First-principles data

Compound  Symmetry  System  Theory  Remark  Result
α-cristobalite SiO₂(101) with a single-silanol density of 4.9 nm⁻²  -  band of the symmetric Si-C stretch of CH3 bonded to Si (mixed with the symmetric Si-O stretch of O bonded to two Si; one mode per cell) at the reacting site before the step O-SiMe3* + Si2Cl6 → O-Si(SiCl3)Cl2* + SiMe3Cl (earlier: SiMe3(NMe2) binds at O-H and loses NMe2 as HNMe2; SiCl3 = trichlorosilyl), in-plane cell area of 1.6 nm²  DFT (PBEsol)  such values missed their lab check in r2SCAN+rVV10; less sure, as it couples to atoms that were held  harmonic normal-mode frequency 586 cm-1
fluorite calcium fluoride  -  O-O pair (O_F–O_F), charge +1, D2h symmetry, local vibrational mode: the 2nd highest of 2  r2SCAN meta-GGA  may lie within the host's longitudinal optical band  mode frequency (harmonic) 457 cm-1; harmonic mode frequency ω (¹⁸O/¹⁸O defect instead of ¹⁶O/¹⁶O) 445 cm-1
otherwise H-terminated Si(001)-2×1  -  band of the Si-B stretch of BH2 bonded to Ge and Si (one mode per cell) at the reacting site after the step BH3(g) → BH2* + H* (at the two atoms of one dimer (bare Si and bare Ge)), in-plane cell area of 2.4 nm²  rev-vdW-DF2  other bonds also changed, which the equation doesn't show; the product may have lower forms  harmonic normal-mode frequency 473 cm-1
AlN(101̄0) passivated with one NH₂ group on every outermost Al and one H atom on every outermost N  -  band of the Al-N stretch of NH2 bonded to Al (one mode per cell) at the reacting site after the step N-H* + SiMe3(NMe2) → N-SiMe3* + HNMe2, in-plane cell area of 0.9 nm²  DFT (PBEsol)  the product may have lower forms  harmonic normal-mode frequency 707 cm-1
4H-silicon carbide  -  P-Mg pair (P_C–Mg_Si), 4H polytype, charge 0, Cs but nearly C3v symmetry, local vibrational mode: the 2nd highest of 4, in a phonon gap  PBEsol at r²SCAN's lattice  its lab check passed, but had no case like this  mode frequency (harmonic) 694 cm-1
bare GaN(10-10)  -  band of the antisymmetric Ga-N stretch of N bonded to three Ga and Hf (the 3rd highest in wavenumber of 3 such; one mode per cell) at the reacting site after the step HfCl4 → HfCl3* + Cl*, 1.0 nm² cell  r²SCAN+rVV10  the product may have lower forms; less sure, as it couples to atoms that were held  harmonic normal-mode frequency 556 cm-1
hexagonal lanthana  P3̄m1, #164  H-vacancy pair (Hᵢ–Va_La), charge -2, C1 but nearly Cs symmetry, local vibrational mode: the highest of 3, mainly a stretch of O-H  HSE06 at r²SCAN's lattice  -  mode frequency (harmonic) 3795 cm-1
bare Mo(110) surface  -  gain peak (mostly the symmetric C-H stretch of CH3 bonded to N) in the infrared difference spectrum (after less before, reacting groups only, field normal to the surface, 20 cm-1 line width) of the step NMe2* → NMe* + CH3* (earlier: NMe2 is adsorbed alone), in-plane cell area of 1.1 nm²  r²SCAN+rVV10  such values missed their lab check in r2SCAN+rVV10; the product may have lower forms  harmonic normal-mode frequency 2961 cm-1
β-Si₃N₄(101̄0) with NH₂ and NH coverages of 4.5 and 4.5 nm⁻²  -  band of the symmetric C-H stretch of CH3 bonded to N (the lower in wavenumber of 2 such; one mode per cell) at the reacting site after the step N-H* + Hf(NMe2)4 → N-Hf(NMe2)3* + HNMe2, in-plane cell area of 1.3 nm²  DFT (PBEsol)  such values missed their lab check in r2SCAN+rVV10; the product may have lower forms  harmonic normal-mode frequency 2794 cm-1
ferroelectric orthorhombic hafnia  -  H-Sr pair (Hᵢ–Sr_Hf), charge -1, C1 symmetry, local vibrational mode: the 2nd highest of 3, a bend or wag of H across its bond to O  r2SCAN meta-GGA  the structure may be metastable in r2SCAN  mode frequency (harmonic) 971 cm-1; harmonic LVM frequency with one ¹⁶O located 0.97 Å from the defect H replaced by ¹⁸O 968 cm-1
bare Ru(0001) surface  -  band of the twist of CH2 bonded to C and two Ru (one mode per cell) at the reacting site after the step Et* → CH2=CH2* + H* (earlier: Et is adsorbed alone), in-plane cell area of 1.0 nm²  r²SCAN+rVV10  such values missed their lab check in r2SCAN+rVV10; the product may have lower forms  harmonic normal-mode frequency 842 cm-1; harmonic frequency of the deuterated isotopologue (D replacing H) 599 cm-1
zinc-blende AlAs  F-43m  C on As's site next to Si on Al's site, charge 0, C3v symmetry, local vibrational mode: the 2nd highest of 5 found about its light atoms, 2-fold degenerate  HSE06 at r²SCAN's lattice  further local modes may be missing  harmonic wavenumber for a supercell of 64 lattice sites with single-k-point sampling 566 cm-1
hydroxylated α-Al₂O₃(0001) surface with 15.3 bridging OH groups per nm²  -  band of the bend of CH bonded to two C and Ru (the 2nd highest in wavenumber of 7 such; one mode per cell) at the reacting site after the step Ru(chd)(CO)3 → Ru(chd)(CO)2* + CO (chd = 1,3-cyclohexadiene), in-plane cell area of 1.4 nm²  rev-vdW-DF2  such values missed their lab check in r2SCAN+rVV10; the product may have lower forms  harmonic normal-mode frequency 1321 cm-1
2H-molybdenum disulphide  P6₃/mmc, #194  O-F pair (O_S–F_S), 2H polytype, at the measured lattice, charge -1, Cs symmetry, local vibrational mode: the 4th highest of 4, in a phonon gap  r2SCAN meta-GGA  its lab check passed, but had no case like this  mode frequency (harmonic) 247 cm-1
pristine Ge(100) in the p(2×2) asymmetric-dimer structure  -  band of the rock of CH3 bonded to N (mixed with the antisymmetric N-C stretch of CH3 bonded to N; the 4th highest in wavenumber of 4 such; one mode per cell) at the reacting site after the step SiMe3(NMe2) → SiMe3* + NMe2*, in-plane cell area of 1.3 nm²  DFT (PBEsol)  the product may have lower forms  harmonic normal-mode frequency 1026 cm-1
IGZO  P2/m, #10  O-Al pair (Oᵢ–Al_Ga), Ga and Zn ordered in rows, charge -2, C1 symmetry, further mode above the host's phonon bands: the highest of 4, largest on an O with 2 Ga and 2 Zn as neighbours  r2SCAN meta-GGA  the structure may be metastable in r2SCAN  mode frequency (harmonic) 777 cm-1